* baddeleyite-type HfO₂, (Sr_Hf–S_O) defect complex, net charge +2, at the O lattice position having 3 Hf atoms 2.04 to 2.14 Å away: r²SCAN Bader charge of O (one atom 4.1 Å from the defect's centre) -1.26 e, Bader charge of O (one atom 4.6 Å from the defect's centre) -1.34 e, Bader charge of O (one atom 5.6 Å from the defect's centre) -1.32 e
* hexagonal La₂O₃, (Hᵢ–Al_La) defect complex, charge +1, atom: O with 5 La at 2.42 to 2.80 Å, 3.6 Å from the defect: r²SCAN Bader charge of O (ground state) -1.41 e, change in the Bader charge of O (from the perfect crystal) 0.03 e
* α-cristobalite SiO₂ (101) with silanol number α_OH = 4.9 nm⁻² (single silanols), O atom (in a molecule with no bond to the surface; bonded to C and Sb; accepting an H bond from O; one of 3 alike) of intact adsorbed Sb(OEt)3, θ = 0.61 nm⁻²: r²SCAN on r²SCAN+rVV10 geometries Bader charge of O (ground state) -1.18 e, range of the initial-state O 1s shifts over the like atoms (highest less lowest) 0.36 eV
* β-Ga2O3 in C2/m, Ca on Ga's site next to Hf on Ga's site, charge 0, on the Ga site with 6 O at 1.94 to 2.07 Å: r²SCAN Bader charge of O (one atom 1.4 Å from the defect's centre) -1.31 e, Bader charge of O (one atom 1.6 Å from the defect's centre) -1.34 e, Bader charge of O (mean over 2 atoms 2.6 Å from the defect's centre) -1.32 e, Bader charge of O (mean over 2 atoms 2.7 Å from the defect's centre) -1.33 e, Bader charge of O (one atom 3.4 Å from the defect's centre) -1.31 e, Bader charge of O (one atom 3.5 Å from the defect's centre) -1.34 e
* hydroxylated monoclinic ZrO₂(1̄11) surface (4.5 bridging OH/nm²), surface O atom (bonded to H and Zr; accepting an H bond from O; 0.4 Å above the adsorbate-free surface's top heavy atom) beside intact adsorbed 1,3-dimethylimidazol-2-ylidene, θ = 0.75 nm⁻²: r²SCAN on r²SCAN+rVV10 geometries (remark: a bond of the surface opens) Bader charge of O (ground state) -1.27 e, Bader charge of O (with the core hole, counting its charge) -0.78 e
* (0001)-oriented α-Al₂O₃ with its surface hydroxylated to 15.3 bridging OH per nm², surface O atom (bonded to H and 2 Al, and to In of the adsorbate; donating 2 H bonds to O; 0.2 Å above the adsorbate-free surface's top heavy atom) beside intact adsorbed In(acac)3, θ = 0.73 nm⁻²: r²SCAN on r²SCAN+rVV10 geometries Bader charge of O (ground state) -1.45 e, Bader charge of O (with the core hole, counting its charge) -1.09 e
* hydroxyl-terminated wurtzite ZnO(0001) with bridging OH at a surface density of 5.6 nm⁻², O atom (in CHO2; bonded to C, and to Zn of the surface; one of 2 alike) of the adsorbed product of the step OH* + HCOOH → O2CH* + H2O, θ = 0.92 nm⁻²: r²SCAN on r²SCAN+rVV10 geometries (remark: the slab has an unscreened polarization field; the product may have lower forms) Bader charge of O (ground state) -1.25 e, Bader charge of O (with the core hole, counting its charge) -0.72 e, adsorbate's gain of Bader electrons with the core hole (which overstates the charge transfer) 0.21
* ordered Hf₀.₅Zr₀.₅O₂ in Pc, (Oᵢ–Ta_Hf) defect complex, -1 charge state, polar o-phase, Hf and Zr ordered on alternate (001) planes: r²SCAN Bader charge of O (one atom 1.0 Å from the defect's centre) -1.22 e, Bader charge of O (one atom 1.9 Å from the defect's centre) -1.25 e, Bader charge of O (mean over 2 atoms 2.0 Å from the defect's centre) -1.29 e, Bader charge of O (one atom 2.2 Å from the defect's centre) -1.31 e, Bader charge of Zr (one atom 2.5 Å from the defect's centre) 2.64 e, Bader charge of Zr (one atom 2.7 Å from the defect's centre) 2.67 e